Calculated properties

When the O vacancy in wurtzite beryllium oxide [P6<sub>3</sub>mc] (in the q = +2 charge state) is calculated with HSE06 (remark: a lower structure may have been missed; this charge state may not be the stable one), the distance from the vacant site to Be (the 3 nearest Be) is 2.03 Å and the distance from the vacant site to Be (the 4th nearest Be) is 2.21 Å.